NbNi$_{3}$Zn$_{2}$ [P4/mmm, no. 123]; r2SCAN meta-GGA; shear modulus G: 73.6 GPa; elastic modulus (E): 195 GPa; negative ratio of transverse to axial strain: 0.32; mass per unit volume: 8.94 g/cm^3; bulk modulus of elasticity: 182 GPa; A^U: 1.5
Ni$_{3}$Ga$_{2}$Te$_{2}$ [R$\bar{3}$m, no. 166]; r2SCAN meta-GGA; shear modulus G: 21.8 GPa; elastic modulus (E): 54.7 GPa; negative ratio of transverse to axial strain: 0.26; mass per unit volume: 6.68 g/cm^3; bulk modulus of elasticity: 23.4 GPa; A^U: 3.3
Y$_{2}$Co$_{2}$In$_{3}$ [C2/m, no. 12]; r2SCAN meta-GGA; shear modulus G: 37.9 GPa; elastic modulus (E): 97.2 GPa; negative ratio of transverse to axial strain: 0.28; mass per unit volume: 7.18 g/cm^3; bulk modulus of elasticity: 73.2 GPa; A^U: 0.42
SrCaLaSbO6 [Pc]; r2SCAN meta-GGA; shear modulus G: 65.9 GPa; elastic modulus (E): 169 GPa; negative ratio of transverse to axial strain: 0.29; mass per unit volume: 5.70 g/cm^3; bulk modulus of elasticity: 132 GPa; A^U: 0.16
CaLa$_{5}$Sn$_{3}$ [P6$_{3}$/mcm, no. 193]; r2SCAN meta-GGA; shear modulus G: 25.0 GPa; elastic modulus (E): 63.4 GPa; negative ratio of transverse to axial strain: 0.27; mass per unit volume: 6.24 g/cm^3; bulk modulus of elasticity: 45.7 GPa; A^U: 0.37
PdPt3Zn4 [I4/mmm]; r2SCAN meta-GGA; shear modulus G: 70.3 GPa; elastic modulus (E): 187 GPa; negative ratio of transverse to axial strain: 0.33; mass per unit volume: 14 g/cm^3; bulk modulus of elasticity: 187 GPa; A^U: 0.65
BaSrCoF6 [P-31c]; r2SCAN+U; shear modulus G: 17.7 GPa; elastic modulus (E): 47.9 GPa; negative ratio of transverse to axial strain: 0.35; mass per unit volume: 4.08 g/cm^3; bulk modulus of elasticity: 49.0 GPa; A^U: 2.1
BaSrSiSe$_{4}$ [P2$_{1}$/m, no. 11]; r2SCAN+rVV10; shear modulus G: 16.1 GPa; elastic modulus (E): 41.9 GPa; negative ratio of transverse to axial strain: 0.30; mass per unit volume: 4.67 g/cm^3; bulk modulus of elasticity: 34.5 GPa; A^U: 2.5
Au$_{3}$Zn$_{2}$Al$_{2}$ [C2/m, no. 12]; r2SCAN meta-GGA; shear modulus G: 27.4 GPa; elastic modulus (E): 76.1 GPa; negative ratio of transverse to axial strain: 0.39; mass per unit volume: 10.9 g/cm^3; bulk modulus of elasticity: 115 GPa; A^U: 4.3
TaW [Pm-3m]; r2SCAN meta-GGA; shear modulus G: 71.9 GPa; elastic modulus (E): 197 GPa; negative ratio of transverse to axial strain: 0.37; mass per unit volume: 18 g/cm^3; bulk modulus of elasticity: 258 GPa; A^U: 0.09
Ca$_{2}$NiRhSn$_{4}$ [Amm2, no. 38]; r2SCAN meta-GGA; shear modulus G: 36.5 GPa; elastic modulus (E): 93.1 GPa; negative ratio of transverse to axial strain: 0.28; mass per unit volume: 6.78 g/cm^3; bulk modulus of elasticity: 66.8 GPa; A^U: 0.74
Nd$_{6}$Mg$_{23}$C [Fm$\bar{3}$m, no. 225]; r2SCAN meta-GGA; shear modulus G: 26.0 GPa; elastic modulus (E): 64.8 GPa; negative ratio of transverse to axial strain: 0.25; mass per unit volume: 3.21 g/cm^3; bulk modulus of elasticity: 42.5 GPa; A^U: 0.85